- Mn4HfP2 (space group P42/mnm, tetragonal): r2SCAN formation energy -0.64 eV per atom
- GaNiGe (space group F-43m, cubic): r2SCAN plasma frequency 7.46 eV, rms Fermi velocity 9.78 ×10⁵ m/s, resistivity times mean free path 8.98 ×10⁻¹⁶ Ω m²
- Rb2IBr (space group R-3m, rhombohedral): r2SCAN with spin–orbit coupling valence spin splitting 0.00 meV, valence spin splitting coefficient α 0.00 eV Å, conduction spin splitting 0.00 meV, conduction spin splitting coefficient α 0.00 eV Å
- KAuI4O12 (space group P1, triclinic): r2SCAN mean Bader basin volume (K) 19.4 Å³, mean Bader basin volume (Au) 19.2 Å³, mean Bader basin volume (I) 16.8 Å³, mean Bader basin volume (O) 16.0 Å³
- FrLiCmO3 (space group Cmcm): r2SCAN net moment 6 μB per formula unit, magnetisation 0.66 T, spin polarisation at Fermi level 100 %
- Fe2YLaSi2 (space group P4mm, tetragonal): r2SCAN (remark: metallic, and in good metals electrons carry most of the heat) bulk over shear modulus 1.91, longitudinal sound speed 4.71 km/s, transverse sound speed 2.62 km/s, mean sound speed 2.91 km/s, Debye temperature 322 K, minimum lattice thermal conductivity 0.76 W/(m K)
- Li2Rb2GeO4 (space group P-1, triclinic): r2SCAN shifted to the HSE06 gap refractive index at long wavelengths 1.65, electronic permittivity 2.72, refractive index at 589 nm 1.67, birefringence at long wavelengths 0.026, birefringence at 589 nm 0.028, Abbe number 50
- AlNi6Sc12 (space group Im-3, cubic): r2SCAN states at the Fermi level per eV per atom of its element (Sc 3d) 0.93, states at the Fermi level per eV per atom of its element (Ni 3d) 0.38, states at the Fermi level per eV per atom of its element (Al 3p) 0.37
- AuCo2La6 (space group Immm, orthorhombic): r2SCAN states at the Fermi level 0.83 per eV per atom
- In3AsSe3 (space group Pmn21, orthorhombic): r2SCAN+rVV10 bulk modulus 32 GPa
- GaInV4N2 (space group P-6m2, hexagonal): r2SCAN mean Bader basin volume (V) 10.0 Å³, mean Bader basin volume (In) 22.0 Å³, mean Bader basin volume (Ga) 19.0 Å³, mean Bader basin volume (N) 10.2 Å³
- Np2H2IBr3 (space group P3m1, trigonal): r2SCAN+rVV10 electron density of states mass 16 m_e, effective density of conduction states at 300 K 1.6e+21 per cm³, distance to the next conduction band of its spin 0.00 eV, distance to the conduction bottom of the other spin 0.00 eV, hole density of states mass 20 m_e, effective density of valence states at 300 K 2.2e+21 per cm³